According to DFT-PBEsol, tantalum zirconium carbide (TaZrC₂) (P4/mmm) has a density of electronic states g(E) within roughly 0.2 eV on either side of the Fermi level of 0.285 states/eV per atom and a Fermi-surface average of v_F of 7.519 10⁵ m/s.

At the DFT-PBEsol level, MgGeN2 (P3m1) (at 8 GPa) shows a mean atomic volume of 11.4 A^3/atom.